Computed values

| Formula | Symmetry | Case | Functional | Remark | Result |
|---|---|---|---|---|---|
| gaseous P(SH) | - | name: (sulfanyl)phosphorus | binary-encounter-Bethe (BEB) theory on Hartree-Fock orbitals with an ωB97M-V threshold | not checked against measurements; a ground state's spin is unsure | Maxwellian electron-impact ionization rate coefficient at T_e = 2 eV 4.1e-16 m³/s; Maxwellian electron-impact ionization rate coefficient at T_e = 3 eV 2.7e-15 m³/s; Maxwellian electron-impact ionization rate coefficient at T_e = 5 eV 1.5e-14 m³/s; Maxwellian electron-impact ionization rate coefficient at T_e = 10 eV 6.6e-14 m³/s |
| gas-phase dissociative electron attachment e⁻ + Nb(NMe2)2 → Nb(NMe2)⁻ + NMe2 | - | - | r2SCAN-D4//ωB97X-D3(BJ) | not checked against measurements | minimum energy thermochemically required for the reaction at 0 K 3.03 eV |
| gas-phase reaction Ga(CH2SiMe3)Cl2 → GaCl2 + CH2SiMe3 | - | - | r2SCAN-D4//PBE0-D3(BJ) | not checked against measurements | bond dissociation enthalpy, ΔH_298 298.9 kJ mol⁻¹ |
| Rh2Si(111) | Pnma | outer planes as cut: Rh/Si/Si/Rh at depths of 0.0/0.1/0.3/0.9 Å, axes: 5.5 × 3.9 × 7.4 Å | rev-vdW-DF2 | not checked against measurements | surface energy γ 2.4 J/m2 |